Calculated properties

Calculations on the gas-phase reaction AlMe2Et → AlHMe2 + C2H4 with ωB97M-V//PBE0-D3(BJ) (remark: not checked against measurements) yield a Gibbs energy of reaction at 700 K and 1 bar of 23 kJ/mol.